Crystal  Symmetry  Case  Method  Result  measured
Ga3Al4N3As4  Imm2  [010], [001] shear strain component = +4.5%  r2SCAN meta-GGA  density of states within about 0.4 eV of the Fermi level 0.099 states/eV per atom; energy relative to the unstrained cell 7.767 meV/atom; shear stress 3.271 GPa  -
cubic LaAlO3  Pm-3m  +2% biaxial strain in the (001) plane  GW (G₀W₀@PBE)  computed band gap 4.37 eV  unstrained LaAlO3 (perovskite): band gap 5.6 eV (d-state bandgap)